Computed values

We ran DFT (r2SCAN) on AlO3Tm perovskite and found that its enthalpy of formation is -3.70 eV/atom. When hexagonal Al3MgNb2Sc (P-6m2) is calculated with DFT (r2SCAN), the enthalpy of formation is -0.29 eV/atom. When SnF2 (Pbcn) is calculated with DFT (r2SCAN), the enthalpy of formation is -2.39 eV/atom. As measured, SnF2 (C2/c) has a formation enthalpy of -648.5 kJ/mol (298.15 K). When triclinic C11Ta9Zr4 (P1) is calculated with DFT (r2SCAN), the enthalpy of formation is -0.83 eV/atom. When monoclinic AsLiMo2O12V2 (P21/c) is calculated with r2SCAN+rVV10, the enthalpy of formation is -2.17 eV/atom. We ran DFT (r2SCAN) on orthorhombic GaGe5NaNi34Zn23 (Cmmm) and found that its enthalpy of formation is -0.21 eV/atom. When triclinic BaHLuO2 (P1) is calculated with DFT (r2SCAN), the enthalpy of formation is -2.68 eV/atom. We ran DFT (r2SCAN) on triclinic F6GeTi (P-1) and found that its enthalpy of formation is -3.10 eV/atom. We ran DFT (r2SCAN) on V3Ni10Cu5Pb2 (P-4m2) and found that its enthalpy of formation is -0.07 eV/atom. We ran r2SCAN+U on triclinic O28Pa3Si3V4WY (P1) and found that its enthalpy of formation is -2.98 eV/atom. We ran DFT (r2SCAN) on monoclinic Ag2PbO2 (silver plumbite) (C2/c) and found that its enthalpy of formation is -0.63 eV/atom. We ran r2SCAN+rVV10 on hexagonal AlN3Sr3 (P63/m) and found that its enthalpy of formation is -1.03 eV/atom. When cubic LaBO3 (lanthanum borate) (P213) is calculated with DFT (r2SCAN), the enthalpy of formation is -3.23 eV/atom. We ran DFT (r2SCAN) on ZrTa2O7 (C2/c) and found that its enthalpy of formation is -3.27 eV/atom. When tetragonal Ge2Li2Y (I4/mmm) is calculated with DFT (r2SCAN), the enthalpy of formation is -0.65 eV/atom. We ran DFT (r2SCAN) on tetragonal FLiMgO (P4/nmm) and found that its enthalpy of formation is -3.05 eV/atom.